DFT results

According to r2SCAN on HSE06 geometries, sodium replacing hafnium in monoclinic hafnium oxide (charge state -2, total spin 1/2, approximate point group C1) (remark: this charge is never the stable one) has a net spin magnetization summed over all Hf sites of -0.02 electrons, a net spin magnetization summed over all Na sites of 0.01 electrons and a net spin magnetization summed over all O sites of 1.01 electrons.

At the PBEsol on HSE06 geometries level, magnesium replacing hafnium in monoclinic HZO (HfZrO$_4$) (#7) (polar orthorhombic polymorph, (001) planes occupied alternately by hafnium and zirconium, defect with net charge -1, electron spin 1/2 and symmetry close to C1) shows a net spin magnetization summed over all Hf sites of -0.01 electrons, a net spin magnetization summed over all Mg sites of 0.00 electrons, a net spin magnetization summed over all O sites of 1.03 electrons and a net spin magnetization summed over all Zr sites of -0.02 electrons.